r2SCAN+rVV10 predicts that one He atom in P2O5-SiO2 glass with an atomic ratio Si:P of 8:1 (model composition Si32P4O74) (at one cell's limiting aperture, a ring window of 12 Si, 1 P and 13 O atoms, centered 2.22 Å from the closest atom of the undeformed glass, nearest contact He–O 2.33 Å) (remark: the glass is a bond-switching model) has a hop length d over the migration barrier of 6.4 Å, a net displacement of the most displaced host atom in the barrier-crossing event of 0.1 Å, a single-jump Ea from the less stable side (coarser settings) of 0.25 eV and a barrier height of that single hop above the lower of its two minima, at coarser numerical settings of 0.25 eV. r2SCAN+rVV10 predicts that a full inhibitor layer of acetylacetone (enol) (bound by Hacac → C5H7O2* + ½ H2) on clean TiN(100) (inhibitor coverage 3.4 nm⁻² (molecules), 1.78 nm² cell) (remark: its electronic state is in doubt) has a widest pinhole diameter upon removal of the most weakly adsorbed molecule of 2.2 Å, a vdW surface coverage fraction of 0.95, a maximum pinhole diameter of 0.7 Å and a mean top-atom height of the adsorbed molecules above the surface of 5.0 Å. DFT-PBEsol gives YPd (space group Cmcm, orthorhombic) (r²SCAN geometry, a < c < b setting) a ballistic conductance per unit area across the (001) plane of 0.738 ×10¹⁵ S/m², a ballistic conductance per unit area across the (100) plane of 0.557 ×10¹⁵ S/m², a ballistic conductance per unit area across the (010) plane of 0.413 ×10¹⁵ S/m², a ballistic conductance per unit area across the (110) plane of 0.563 ×10¹⁵ S/m², a ballistic conductance per unit area across the (101) plane of 0.684 ×10¹⁵ S/m² and a ballistic conductance per unit area across the (011) plane of 0.695 ×10¹⁵ S/m². r2SCAN+rVV10 predicts that polar orthorhombic (Pca2_1) Hf0.5Zr0.5O2, V on 12.5% of cation sites, compensating cation vacancies on 3.12% of cation sites (no applied stress, Zr14Hf13V4O64 quasirandom supercell (one configuration), homogeneous reversal via polar-spacer layer interchange) (remark: this method missed its lab check; real films switch at far lower fields) has a theoretical intrinsic coercivity from the steepest slope of the polarization-reversal path, forward of 14.0 MV/cm and an Ec (intrinsic, max. path slope, backward) of 4.8 MV/cm. transition-state theory with Eckart tunneling on ωB97M-V//ωB97X-D3(BJ) gives the gas-phase reaction of RhCl(PF3) with CH4 giving the oxidative-addition product RhH(CH3)Cl(PF3) (remark: this method missed its lab check on rates; needs a change of spin, so may be far slower; may be far slower at low pressure) a log₁₀ k∞ at 100 °C (singlet PES, k∞ in cm³ molec⁻¹ s⁻¹) of -15.2, a log₁₀ k∞ at 200 °C (singlet PES, k∞ in cm³ molec⁻¹ s⁻¹) of -14.8, a log₁₀ k∞ at 300 °C (singlet PES, k∞ in cm³ molec⁻¹ s⁻¹) of -14.4 and a log₁₀ k∞ at 400 °C (singlet PES, k∞ in cm³ molec⁻¹ s⁻¹) of -14.1. r2SCAN-D4//ωB97X-D3(BJ) gives gaseous Rh(acac)(NH2)2 (acac: acetylacetonate) (remark: the singlet is spin-contaminated, so the true gap may be twice this) a singlet energy relative to the triplet of 17.4 kJ/mol. optB88-vdW//rev-vdW-DF2 gives the reaction Mo((CH3)3CN)2(CH3)Cl* → Mo((CH3)3CN)2Cl* + CH3* on Mo(110) (remark: this method puts whole depositions too far uphill; a ligand is bound by another atom than usual) an energy change of the surface reaction, each species adsorbed on its own of -0.33 eV. DD-PBE0 on HSE06 geometries predicts that an oxygen vacancy defect in baddeleyite-type hafnium oxide (charge -1, spin 1/2, on the O site with 4 Hf at a mean 2.20 Å, about C1 symmetry, nucleus: Hf with 7 O at 2.04 to 2.26 Å, 5.75 Å from the atom with the most spin) has a net unpaired spin inside the atomic Voronoi polyhedron of 0.013 electrons. PBEsol on HSE06 geometries predicts that a gallium vacancy defect in wurtzite gallium nitride (charge 0, spin 3/2, about C3v symmetry, nucleus: Ga with 4 N at 1.92 to 1.95 Å, 1.92 Å from the atom with the most spin, mean of 3 alike) has a CQ(⁶⁹Ga) of -7.58 MHz and a net unpaired spin inside the atomic Voronoi polyhedron of 0.001 electrons. r2SCAN+rVV10 predicts that atomic N adsorbed on amorphous SiO2 with 2.1 OSiMe3 and 2.1 OH per nm² (coverage of 0.69 nm⁻²) (remark: distant slab atoms move, so it may depend on the cell's size; one small patch, and a learned potential made the glass; the surface is metastable, as it has a lower form; at best metastable, as a reacted form is lower in r2SCAN+rVV10; a bond of the surface opens) has an E_def(surface) of 3.86 eV, an E_int between the deformed adsorbate and surface of -5.02 eV, an Ec^nl contribution to E_ads of -0.13 eV, a change in zero-point energy upon adsorption of 0.11 eV and a highest harmonic vibrational frequency of the adsorbate of 1146 cm^-1. rev-vdW-DF2 gives SiH3Br on W(110) (remark: this method missed its lab check; some starts fell apart, so it may be short-lived) an adsorption energy (negative values indicate binding) of -2.77 eV and a formation energy taking SiH4(g), HBr(g) and H2(g) as reference states of -3.51 eV. DFT-PBEsol gives polar orthorhombic HfO2 (space group Pca2_1) with 6.25% of the cations replaced by Al and 3.12% of the anions replaced by F (mechanically free, single Hf30Al2O62F2 SQS, monodomain, long axis as 1, polarization as 3, sign of P taken from the fluorite reference) (remark: not checked against measurements) a piezoelectric charge coefficient (d33) of -3.0 pm/V, a piezoelectric charge coefficient (d31) of -6.1 pm/V, a piezoelectric charge coefficient (d32) of 0.0 pm/V, a piezoelectric charge coefficient (d15) of -15.5 pm/V, a piezoelectric charge coefficient (d24) of 9.8 pm/V and a film piezoelectric modulus d33,f under substrate clamping, along c of -4.50 pm/V. HSE06-D3(BJ)//r2SCAN+rVV10 predicts that the reaction N-H* + Ru(EtCp)(NC4H4) → N-Ru(EtCp)* + pyrrole (Ru(EtCp)(NC4H4) = (ethylcyclopentadienyl)(pyrrolyl)ruthenium) on β-Si3N4(0001) with 6.0 OH and 6.0 NH per nm² (1.50 nm² cell) (remark: r2SCAN+rVV10 missed its lab check on barriers; a higher saddle may lie on the way; other bonds change too; the saddle may be that of another motion; the slab has a lower form) has a ΔE‡ (from the adsorbed state) of 1.48 eV and an ETS − E(separated reactants) of 0.37 eV. ωB97X-D3(BJ) predicts that the gas-phase reaction HfCpCl3 + cyclo[OSiH2OSiH2OSiH2] → Hf(OSiH2OSiH2OSiH2Cl)CpCl2 (second reactant: a molecular model of a siloxane ring of three Si; surface modeled: silica) has an activation entropy ΔS‡ at 298 K and 1 bar for the singlet pathway from isolated reactants of -205.6 J/(mol K) and a ZPE(TS) − ΣZPE(isolated reactants) for the singlet path of 4.4 kJ/mol. optB88-vdW//rev-vdW-DF2 gives CHC on Ru(10-15) (remark: the same calculation in rev-vdW-DF2 missed its lab check) an E_f (vs. CH4(g), H2(g)) of 1.40 eV. PBEsol + transition-state theory with r2SCAN vibrations gives the copper adatom on the aluminum-terminated (11-1) face of CuAl in the C2/m structure (surface atoms shifted to the lowest-energy configuration found at the cut's own periodicity, cell setting with β = 125°) (remark: the same calculation in r2SCAN missed its lab check on pure metals' adatoms; another, rearranged cut of this plane is lower; this form of the face wouldn't be stable in equilibrium) a base-10 logarithm of the defect diffusion coefficient (cm²/s) across [1-10] at 300 °C of -11.8, a log10 surface mass diffusivity δD [cm³/s], stoichiometric crystal, across [1-10], 100 °C of -31.0, a log10 surface mass diffusivity δD [cm³/s], stoichiometric crystal, across [1-10], 300 °C of -23.6 and a log10 surface mass diffusivity δD [cm³/s], stoichiometric crystal, across [1-10], 400 °C of -21.6. r2SCAN+rVV10 gives the etch step (*Ge)3GeCl + HF(g) → (*Ge)2GeClF + *GeH (HF breaking the Ge-Ge back bond) on slab of Ge(111) whose top-layer atoms are each capped with one Cl (cell area 1.25 nm²) (remark: not checked against measurements) a ΔE_ads prior to reaction (< 0 when bound) of -0.17 eV and a product energy relative to the separated reactants of 0.91 eV. DFT-r2SCAN predicts that an In atom (bonded to 5 O; to 6 O without the defect; 2.59 Å from the defect) at an O vacancy holding one H (charge -1; as H on metal; the missing O was bonded to 3 In and 1 Ga; nearest metals Ga at 1.3 Å, In at 1.7 Å, In at 2.6 Å, In at 2.6 Å and In at 3.7 Å) in amorphous In-Ga oxide (In:Ga = 3:1) (remark: not checked against measurements; a learned potential made the glass; metals trap two of the electrons, and in HSE06 such forms are almost never as stable as charge +1; without the cell's charged background, about 0.2 eV higher per unit of positive charge; with the core hole its sign may differ) has an In 1s binding energy shift without final-state effects, relative to the In average in the defect-free film of 0.15 eV and an initial-state In 1s core-level shift (CLS) from the same atom's binding energy in the pristine structure of 0.07 eV. r2SCAN + transition-state theory predicts that interstitial H in amorphous In-Ga-Zn oxide (In:Ga:Zn = 3:1:2) (168-atom sample no. 7) (remark: a learned potential made the glass; not checked against measurements) has a DH/DD at 100 °C of 2.4, a DH/DD at 200 °C of 1.9, a DH/DD at 300 °C of 1.7 and a DH/DD at 400 °C of 1.5. DFT-r2SCAN predicts that an additional niobium atom in the amorphous TiN matrix (initially placed in the largest voids and relaxed, averaged over sites) (remark: a learned potential made the glass) has a q_Bader(Nb) at the energy minimum of 1.32 e, a Bader volume of Nb at its equilibrium site of 13.8 Å^3, a magnetic moment of Nb at rest (not at a saddle point) of 0.0 Bohr magnetons and a relaxed NN distance around Nb of 2.05 Å. r2SCAN+rVV10 predicts that the reaction Al(hfac)2* + F* → Al vacancy + AlF(hfac)2(g) at a top Al atom (originally bonded to 3 O and 3 F) on fluorinated α-Al2O3 (0001) surface with an F coverage of 15.3 nm⁻² (1.37 nm² supercell) (remark: not checked against measurements) has an etch product desorption energy of 1.88 eV. ωB97M-V//ωB97X-D3(BJ) gives the SiCl(C2H4) + Cl⁺ + 2e⁻ channel in the electron ionization of gas-phase SiCl2(C2H4) (remark: not checked against measurements) a thermochemical threshold at 0 K of 17.53 eV. HSE06 on r2SCAN geometries gives an H atom (neighbours Zn at 1.80 Å (which has 4 O); nearest O at 2.31 and 2.42 Å) with the most spin in its sphere at interstitial H (charge 0; as H on metal; nearest metals Zn at 1.8 Å, Ga at 2.5 Å, Ga at 2.6 Å, Ga at 2.8 Å and Zn at 2.9 Å) in amorphous-phase InGaZnO4 (remark: a learned potential made the glass; the structure isn't a minimum in HSE06; this form is never the stable one in HSE06) a l = 0 component of the spin population in the atom's PAW augmentation sphere of 0.295 electrons. B3LYP-D4/C-PCM predicts that the first intermediate in the aqueous cleavage of the Si-O bond of Si(OSiH3)(OH)2-OSiH3 (a cluster model of SiO2) by water (3 further explicit waters, in pure water, associative path; at this point: adduct) has a length of the Si–O bond to the leaving group of 1.711 Å.